tetragonal Ti3MoRu4 (space group P4/mmm, No. 123) by PET-OMat-S (machine-learned potential) -> C44 104.6 GPa, Poisson's ratio (Hill) 0.295, v_L (polycrystal) 6.288 km s⁻¹, polycrystalline transverse sound velocity 3.390 km s⁻¹, Debye temperature derived from elastic moduli 460.2 K
trigonal Cd3BeS2Te2 (space group P3m1, No. 156), at 6 GPa by HSE06 -> calculated bandgap energy 0.98 eV